## MgHg4Te5 (R3m)
SevenNet-l3i5 (machine-learned potential) results
shear modulus (Hill average): 11.83 GPa
Young's modulus (Hill average): 31.71 GPa
elastic constant C11: 52.98 GPa
elastic constant C12: 25.52 GPa
elastic constant C13: 21.33 GPa
elastic constant C33: 55.96 GPa

## CaYS2 (P63/mmc)
SevenNet-0 (machine-learned potential) results
shear modulus (Hill average): 31.99 GPa
Young's modulus (Hill average): 83.04 GPa
elastic constant C11: 103.7 GPa
elastic constant C12: 43.96 GPa
elastic constant C13: 50.34 GPa
elastic constant C33: 123.4 GPa

## Sc2NiGa (P4/mmm)
PET-OMat-S (machine-learned potential) results
shear modulus (Hill average): 47.27 GPa
Young's modulus (Hill average): 121.1 GPa
elastic constant C11: 148.6 GPa
elastic constant C12: 62.71 GPa
elastic constant C13: 70.59 GPa
elastic constant C33: 124.3 GPa

## Ni4Au (C2/m)
PET-OMat-S (machine-learned potential) results
shear modulus (Hill average): 61.55 GPa
Young's modulus (Hill average): 166.1 GPa
Poisson's ratio (Hill average): 0.349
longitudinal speed of sound in a polycrystal: 4.762 km/s
transverse speed of sound in a polycrystal: 2.293 km/s
elastic Debye temperature: 332.9 K

## Sn3Ge2S5Se5 (Cm)
rVV10 results
shear modulus (Hill average): 17.81 GPa
Young's modulus (Hill average): 45.88 GPa
Poisson's ratio (Hill average): 0.288

## PdPt3Se8 (R-3)
DFT (PBEsol) results
remark: doubtful: differences from other cells or methods may come from unequal k-meshes, smearings or other settings
shear modulus (Hill average): 34.53 GPa
Young's modulus (Hill average): 94.72 GPa
elastic constant C11: 168.1 GPa
elastic constant C12: 102.1 GPa
elastic constant C13: 99.13 GPa
elastic constant C33: 168.8 GPa

## MgGa2Se2Te2 (C2)
HSE06 hybrid DFT results
shear modulus (Hill average): 18.60 GPa
Young's modulus (Hill average): 46.87 GPa
Poisson's ratio (Hill average): 0.260
longitudinal speed of sound in a polycrystal: 3.489 km/s
transverse speed of sound in a polycrystal: 1.986 km/s
elastic Debye temperature: 213.9 K

## Cd2AlIn3O8 (R-3m)
MACE-MPA-0 (machine-learned potential) results
shear modulus (Hill average): 49.40 GPa
Young's modulus (Hill average): 131.9 GPa
highest zone-centre vibration of the computed cell: 597.7 cm⁻¹
energy of mixing from CdIn2O4 and CdAl2O4 in the Fd-3m structure: 27.28 meV/atom
Poisson's ratio (Hill average): 0.335
longitudinal speed of sound in a polycrystal: 5.585 km/s

## Cd2HgSSe2 (P3m1)
PET-OMat-S (machine-learned potential) results
shear modulus (Hill average): 15.33 GPa
Young's modulus (Hill average): 41.35 GPa
elastic constant C11: 70.61 GPa
elastic constant C12: 34.49 GPa
elastic constant C13: 30.86 GPa
elastic constant C33: 75.68 GPa

## Zr4CoPt (I422)
PET-OMat-S (machine-learned potential) results
shear modulus (Hill average): 18.31 GPa
Young's modulus (Hill average): 52.37 GPa
elastic constant C11: 162.6 GPa
elastic constant C12: 133.7 GPa
elastic constant C13: 97.02 GPa
elastic constant C33: 150.4 GPa

## Ta3Mn3Co3Al2Ga (Imm2)
DFT (PBEsol) results
shear modulus (Hill average): 125.0 GPa
Young's modulus (Hill average): 317.6 GPa
highest zone-centre vibration of the computed cell: 350.2 cm⁻¹
energy of mixing from TaMnCoGa and TaMnCoAl in the F-43m structure: -0.813 meV/atom
Poisson's ratio (Hill average): 0.270
longitudinal speed of sound in a polycrystal: 6.003 km/s

## AgCu6 (R-3)
PET-MAD-S 1.6 (machine-learned potential) results
shear modulus (Hill average): 42.38 GPa
Young's modulus (Hill average): 114.3 GPa
elastic constant C11: 201.4 GPa
elastic constant C12: 98.34 GPa
elastic constant C13: 80.00 GPa
elastic constant C33: 217.4 GPa